Calculated properties

Q: What does r2SCAN give for Li2Pt2Sn [P3m1]?
A: The CIELAB a* − b* is -7.

Task: estimate the r2SCAN result for CaZn2Ge2 [I4/mmm].
Answer: CIELAB a* − b* 6

Task: estimate the PBEsol result for Pt2Ga2Sn [P-3m1] (wavelength: 633, thickness: 10).
Answer: CIELAB a* − b* -12